Fe3GaTl2 in P4/mmm | LDA (remark: doubtful) | magnetic moment: 0.99 μ_B/atom
Ti₂NbCo₃ in Amm2, No. 38, under 2.5 GPa | GGA-PBEsol | magnetic moment: 0.43 μ_B/atom
Fe₂Ir₂Pd₃ in R3m, No. 160, at the lattice parameters of Fe₂Co₂Pd₃ | HSE | magnetic moment: 1.24 μ_B/atom
CrPt₂Al in P4/mmm, No. 123 | MS2 | magnetic moment: 0.00 μ_B/atom
CrSn₂O₆ in P4₂/mnm, No. 136 | LAK | magnetic moment: 0.22 μ_B/atom
CrAu₂Ni in I4̄m2, No. 119 | OFR2 | magnetic moment: 0.00 μ_B/atom
Ni₅Au in P4/mmm, No. 123 | WC | magnetic moment: 0.47 μ_B/atom
Co₂Pd₂Pt₃ in Imm2, No. 44 | r²SCAN | magnetic moment: 0.85 μ_B/atom
FeAlPb in I4mm | r2SCAN+SOC | magnetic moment: 0.82 μ_B/atom
ordered MnAl₁.₅Ga₁.₅ in C222, No. 21, +2.4% biaxial (001) strain at constant perpendicular cell length | r²SCAN | magnetic moment: 0.65 μ_B/atom
CaMn₂Bi₂ in P3̄m1, No. 164 | N12 (remark: not the ground state; doubtful: it relaxed to a cell whose proportions differ from the given one's by over 8%) | magnetic moment: 1.18 μ_B/atom
Mn2SbN in P-6m2 | BLYP (remark: not the ground state) | magnetic moment: 1.50 μ_B/atom
Ni5S in P-1, on the lattice of Pd5S | r²SCAN (remark: doubtful: the cells may differ in a second way, such as a distortion that only some of them made, so their differences needn't come from the stated change) | magnetic moment: 0.61 μ_B/atom
GdNiP2 in P4/nmm | GGA-PBEsol | magnetic moment: 1.76 μ_B/atom
Ag₂MnSeO₆ in R3, No. 146, up-up-down magnetic order | GGA-PBEsol | magnetic moment: 0.10 μ_B/atom
Fe3Pt2Co3 in P-4m2 | GGA-PBEsol | magnetic moment: 1.70 μ_B/atom